Task: estimate the ωB97M-V//ωB97X-D3(BJ) result for RhCl(CO)2 + Si2Cl6 → Rh(SiCl3)(CO)2 + SiCl4 (silylation, gas phase) (remark: not checked against measurements).
Answer: TS enthalpy at 298 K relative to separated reactants (singlet pathway, step 1 of 2) -16.0 kJ mol⁻¹

Task: estimate the PBE0-D3(BJ)//ωB97X-D3(BJ) result for the vapor-phase oxidative addition (OA) step RuCl4 + H2 → RuH2Cl4 (remark: the same calculation in ωB97M-V missed its lab check on activation energies; a ground state's spin is unsure; spin-contaminated; part of the path wasn't followed, so the barrier may be higher; a far lower saddle may exist).
Answer: ΔH‡ (298 K, singlet, vs. separated reactants) 89.8 kJ mol⁻¹

Task: estimate the CCSD(T)//ωB97X-D3(BJ) result for the vapor-phase oxidative addition (OA) step Pt(CH3)2 + SiH2Cl2 → Pt(SiH2Cl)(CH3)2Cl (remark: the same calculation in ωB97M-V missed its lab check on activation energies; its basis overbinds saddles with such heavy atoms, so the barrier is probably too low).
Answer: TS enthalpy at 298 K relative to separated reactants (singlet pathway, step 2 of 2) -54.0 kJ mol⁻¹

Q: What does r²SCAN-D4//ωB97X-D3(BJ) give for GaF3 + AlH3 → GaHF2 + AlH2F (gas-phase ligand exchange) (remark: not checked against measurements)?
A: The TS enthalpy at 298 K relative to separated reactants (singlet pathway, step 2 of 2) is -187.1 kJ mol⁻¹.

Q: What does r²SCAN-D4//ωB97X-D3(BJ) give for the gas-phase silylation Ir(acac)(CO)2 + SiHCl3 → Ir(SiCl3)(CO)2 + Hacac (Hacac: acetylacetone (enol), acac: acetylacetonate) (remark: not checked against measurements)?
A: The TS enthalpy at 298 K relative to separated reactants (singlet pathway, step 2 of 2) is 82.2 kJ mol⁻¹.

Task: estimate the r²SCAN-D4//ωB97X-D3(BJ) result for Pt(CH2CHCH2)2 + SiH2Cl2 → Pt(CH2CHCH2)Cl + SiH2ClCH2CHCH2 (gas-phase ligand exchange) (remark: not checked against measurements).
Answer: TS enthalpy at 298 K relative to separated reactants (singlet pathway, step 2 of 2) 73.0 kJ mol⁻¹

Task: estimate the ωB97M-V//ωB97X-D3(BJ) result for the gas-phase oxidative addition Rh(C2H4)Cp + H2 → RhH2(C2H4)Cp (remark: this method missed its lab check on activation energies).
Answer: TS enthalpy at 298 K relative to separated reactants (singlet pathway, step 2 of 2) -65.6 kJ mol⁻¹

Q: What does r²SCAN-D4//ωB97X-D3(BJ) give for the gas-phase ligand exchange Pt(MeCp)(CH3)3 + AlH(CH3)2 → PtH(MeCp)(CH3)2 + Al(CH3)3 (remark: not checked against measurements)?
A: The TS enthalpy at 298 K relative to separated reactants (singlet pathway, step 2 of 2) is -12.9 kJ mol⁻¹.

Q: What does PW6B95-D3(BJ)//ωB97X-D3(BJ) give for the gas-phase ligand exchange Ni(CH2CHCH2)Cp + AlI3 → NiCpI + Al(CH2CHCH2)I2 (remark: not checked against measurements; spin-contaminated)?
A: The TS enthalpy at 298 K relative to separated reactants (singlet pathway, step 1 of 2) is -35.7 kJ mol⁻¹.

Q: What does PW6B95-D3(BJ)//ωB97X-D3(BJ) give for the gas-phase reaction between WO2Cl2 and HCHO yielding the addition product W(HCOO)(OH)Cl2 (remark: not checked against measurements; strong spin-orbit coupling is left out)?
A: The TS enthalpy at 298 K relative to separated reactants (singlet pathway, step 2 of 2) is 193.6 kJ mol⁻¹.

Q: What does PW6B95-D3(BJ)//ωB97X-D3(BJ) give for the gas-phase silylation Rh(hfac)(CO)2 + SiH4 → Rh(SiH3)(CO)2 + Hhfac (Hhfac: hexafluoroacetylacetone (enol), hfac: hexafluoroacetylacetonate) (remark: not checked against measurements; DFT didn't confirm the whole path; the saddle lies below the separated products; a lower saddle may exist; part of the path wasn't followed, so the barrier may be higher)?
A: The ΔH‡ (298 K, singlet, vs. separated reactants) is 105.8 kJ mol⁻¹.

Task: estimate the PBE0-D3(BJ)//ωB97X-D3(BJ) result for IrCl(CO)3 + SiH4 → Ir(SiH3)(CO)3 + HCl (silylation, gas phase) (remark: not checked against measurements).
Answer: TS enthalpy at 298 K relative to separated reactants (singlet pathway, step 1 of 2) 27.9 kJ mol⁻¹

Q: What does ωB97M-V//ωB97X-D3(BJ) give for the gas-phase reaction between MoO2I2 and BH3 yielding the addition product MoH(O)(BH2O)I2 (remark: not checked against measurements; one step's saddle wasn't found in DFT)?
A: The TS enthalpy at 298 K relative to separated reactants (singlet pathway, step 2 of 2) is -68.7 kJ mol⁻¹.

Q: What does r²SCAN-D4//ωB97X-D3(BJ) give for the gas-phase silylation PtCl2(CO)2 + Si2H6 → Pt(SiH3)Cl(CO)2 + SiH3Cl (remark: not checked against measurements; a far lower saddle may exist)?
A: The TS enthalpy at 298 K relative to separated reactants (singlet pathway, step 2 of 2) is 19.4 kJ mol⁻¹.

Task: estimate the ωB97M-V//ωB97X-D3(BJ) result for the gas-phase protolysis Mo(CH2CHCH2)Cp(CO)2 + HCl → MoCpCl(CO)2 + CH3CHCH2 (remark: this method missed its lab check on activation energies).
Answer: TS enthalpy at 298 K relative to separated reactants (singlet pathway, step 1 of 2) 75.0 kJ mol⁻¹

Q: What does r²SCAN-D4//ωB97X-D3(BJ) give for MoO2Cl2 + Si2H6 → MoO2(SiH3)Cl + SiH3Cl (silylation, gas phase) (remark: not checked against measurements; DFT didn't confirm the whole path; part of the path wasn't followed, so the barrier may be higher)?
A: The ΔH‡ (298 K, singlet, vs. separated reactants) is 135.8 kJ mol⁻¹.